Calculated properties

compound  symmetry  case  theory  remark  ΔEf [eV atom⁻¹]  lab value
TiBrClI2  Cmmm, orthorhombic  (1+1) SL  PET-OMat-S+D3(BJ) (machine-learned potential)  -  -1.30  -
Ti6SnPb  P-3, trigonal  (3+3) SL  HSE06  -  -0.19  -
Ca2AuO3  C2/m, monoclinic  -  SevenNet-l3i5 (machine-learned potential)  -  -1.94  -
Zr4Co3Ga  P4/mmm, tetragonal  -  MACE-MPA-0 (machine-learned potential)  -  -0.33  -
Nb2Co3Si Laves phase  -  -  r2SCAN  -  -0.38  -
Hf2ZrTiN2  P2/m  2 + 2 superlattice  HSE06  -  -1.27  -
MgLaCu2  P63/mmc  -  PBEsol  -  -0.13  -
InBiTeSe  P3m1, trigonal  (3+3) SL  PBEsol  -  -0.30  -
LaDyCo4B2C2  Amm2, orthorhombic  (1+1) SL  PBEsol  not the ground state  -0.41  -
Cu3Ti-type Cu3Sn  -  -  BEEF-vdW  doubtful: it includes the strain energy of another functional's geometry  0.03  formation enthalpy -0.085 eV/atom (orthorhombic Cu3Ti type)
HgBiAs  R3m, rhombohedral  -  PET-OMAD-S (machine-learned potential)  -  0.07  -
ordered Zr0.5Ti0.5Al3  I4mm, tetragonal  (1+1) SL  WC  doubtful: it includes the strain energy of another functional's geometry  -0.45  -
chalcopyrite-type ZnSnSb2  -  -  SevenNet-0 (machine-learned potential)  -  -0.07  -
MnRhCoGa  F-43m, cubic  -  RPA@PBEsol  doubtful: it includes the strain energy of another functional's geometry  -0.39  -
CoNiCuSn  Pm  2 + 2 superlattice  PET-OMat-S (machine-learned potential)  -  -0.01  -
SrCaMgGa7  Pmm2  1 + 1 superlattice  PET-OMat-S (machine-learned potential)  -  -0.39  -